Calculated properties

When BiCoNb3 (P21/m) is calculated with r2SCAN meta-GGA, the bulk modulus is 140 GPa. When TiNb5W2Co4 (I4/mmm) is calculated with HSEsol, the density of states within about 0.4 eV of the Fermi level is 0.491 states/eV per atom, the spin polarisation near the Fermi level is 38.75 % and the largest spin moment on one atom is 1.863 μB. When the (101) surface of Y3Ru2Ni (P4/mmm) (9.6 Å film) is calculated with MVS, the density of states within about 0.2 eV of the Fermi level is 0.706 states/eV per atom. When the (100) surface plane of Al4Ga2La (Cmmm) (film thickness 4.2 Å) is calculated with r2SCAN+SOC (remark: doubtful), the density of states within about 0.2 eV of the Fermi level is 0.395 states/eV per atom. We ran rSCAN on a sheet of SnSeS and found that its electron affinity is 5.35 eV. We ran vdW-DF-cx on a (001) thin film of AlLaGe2 (with a thickness of about 7 Å, orientation given in the ordered crystal's own axes) and found that its work function is 3.67 eV. When NbTaAsP (Cm) is calculated with DFT (PBEsol), the energy of formation is -0.87 eV/atom. We ran r2SCAN meta-GGA on MoW2TaP4 (P3m1) and found that its density of states within about 0.4 eV of the Fermi level is 0.395 states/eV per atom.